Computed values

Calculations on WMo (Cmmm) with optB88-vdW (remark: doubtful: it includes the strain energy of another functional's geometry) yield a structural energy difference relative to the Cmm2 form of -3.1 meV atom⁻¹.